PBE+U run on monoclinic Hf2MoWO10 (Pm) (remark: doubtful: it includes the strain energy of another functional's geometry) finished: mixing energy relative to HfWO5 and HfMoO5 in the Pmc21 structure = 0.174 meV/atom